DFT results

crystal & space group & system & functional & result \\
\hline
monoclinic Y5Nb2O12 & No. 12 & - & DFT-r2SCAN & calculated density 5.35 g/cm^3; energy above the convex hull of competing phases 17 meV atom⁻¹; cohesive energy Ec 7.14 eV per atom \\
hexagonal Ti4SiN3 & No. 194 & (10-10) facet & RPBE & oxygen adsorption energy calculated with the RPBE functional -1.35 eV \\
monoclinic LiAlGe2P4 & No. 7 & - & DFT-r2SCAN & E_form -0.35 eV per atom \\
monoclinic Sr2Si3O8 & No. 14 & - & DFT-HSE06 & calculated VBM–CBM gap 6.29 eV \\
LiMgMnIn12Al2As16 & Fmm2 & - & r²SCAN+rVV10 & atomic volume 26.3 Å^3/atom \\
orthorhombic AcInO3 & No. 74 & - & DFT-HSE06 & calculated VBM–CBM gap 3.89 eV \\
half-Heusler LiMgSb & F-43m & - & r²SCAN+rVV10 & calculated density 3.55 g/cm^3; energy above the convex hull of competing phases 213 meV atom⁻¹; cohesive energy Ec 2.55 eV per atom \\
tetragonal ordered Mg0.5Zn6.5P2Se4 & No. 111 & - & r²SCAN+rVV10 & atomic volume 20.8 Å^3/atom \\